At the TPSS level, Zr3IrRhNiAl3 in P-6 shows a mean atomic volume of 16.7 Å^3/atom. According to r²SCAN, Ti6Ga2C in P4/mmm (-2% uniaxial strain along [001]) has a mean transverse strain ε_trans of 0.564 %. At the GFN1-xTB (tight binding) level, WNbZrSnS8 in P-1 shows a mean atomic volume of 19.5 Å^3/atom. At the PBEsol level, ZnSiN2 in P3m1 (at 3 GPa) shows a mean atomic volume of 10.3 Å^3/atom. According to LAK, Zr3FeRh2 in P4/mmm (remark: doubtful: it includes the strain energy of another functional's geometry) has a formation energy per atom of -0.50 eV/atom. According to rVV10, Sc2CF2 in R-3m has a single-crystal elastic constant C33 of 48.69 GPa, a single-crystal elastic constant C44 of 12.17 GPa and a Voigt-Reuss-Hill Poisson ratio ν_VRH of 0.245. At the r²SCAN level, Al2NP in P3m1 (+1.6% biaxial strain in the (11-20) plane, other dimensions held) (remark: without LO-TO splitting) shows a highest Γ-point phonon frequency of 636 cm-1. At the r²SCAN level, FeTaF6 in Fm-3m (+1% uniaxial strain along [001]) shows a ρ of 4.460 g/cm³, a mean NN distance of 1.969 Å, a smallest first-neighbour distance of tantalum of 1.948 Å, a longest center-to-vertex distance in the Ta coordination polyhedron of 1.966 Å and a mean transverse strain ε_trans of -0.051 %. According to r²SCAN, In2Al2AsN3 in P3m1 has a ρ of 5.256 g/cm³, a mean NN distance of 2.040 Å, a lattice parameter a of 3.184 Å, a lattice parameter c of 14.41 Å and an average distance from the N site to its 4 nearest neighbors of 2.002 Å. According to r²SCAN, Ti3NbPd2 in P4/mmm has a lattice parameter a of 3.228 Å, a lattice parameter c of 9.291 Å, a ρ of 7.705 g/cm³, a mean NN distance of 2.734 Å and an average nearest-neighbor distance around Pd (CN = 14) of 2.934 Å. At the HSE06 level, Ge2Si3C2 in R3m (at 6 GPa) shows an electronic density of states near the Fermi level (within about 0.4 eV) of 0.117 states/eV per atom. According to r²SCAN, Cu2SiS3 in Cmc21 (-2% uniaxial strain along [100]) has a strain-induced change in total energy of 2.396 meV per atom and a uniaxial stress σ (positive in tension) of -2.182 GPa. At the r²SCAN level, rock-salt AgI shows a bulk modulus of 39 GPa. As measured, it has a bulk modulus of 26 GPa (B1, 298 K, high-pressure phase, extrapolated to zero pressure, Birch-Murnaghan fit with K0' assumed 5.4, high-pressure X-ray diffraction). At the r²SCAN level, CsLiH2 in R3m shows a lowest ω_opt(Γ) (< 0 if imaginary) of -166.4 cm-1, a direction-averaged optical dielectric constant of 3.529, a long-wavelength refractive index n_∞ averaged over polarisation directions of 1.879 and a n_e − n_o of 0.067. At the LDA level, Zr3Ga in P6_3/mmc shows a mean atomic volume of 19.4 Å^3/atom. At the HSE06 level, SrAg in R-3m shows a lowest ω_opt(Γ) (< 0 if imaginary) of 58.59 cm-1.